First-principles data

compound  system  theory  Sb-Si bond length of the newly formed bond in the product [angstrom]
H-terminated Si(100)-(2×1) with one H per dimer atom  reaction Si-H* + SbCl3 → Si-SbCl2* + HCl (ligand exchange on a hydrogen-ended surface), in-plane supercell area 1.18 nm²  r2SCAN+rVV10  2.63